First-principles data

compound	space group	functional	shortest Zr–Ga bond length [Å]	closest Ti–Ti contact distance [Å]	closest Zr–Zr contact distance [Å]
Ga3TiZr5	#193	r2SCAN meta-GGA	2.77	2.90	2.90